DFT results

PBE0-D3(BJ) run on the gas-phase reaction TeF → Te + F (remark: spin-orbit coupling is treated only roughly) finished: Te-F distance to the leaving ligand in the reactant = 1.904 Å, total Wiberg-Mayer bond order to the leaving ligand = 0.76, relaxed force constant of the bond that breaks = 392 N/m, Bader charge on the leaving ligand in the reactant = -0.66 e, electronic dissociation energy to unrelaxed fragments = 344 kJ/mol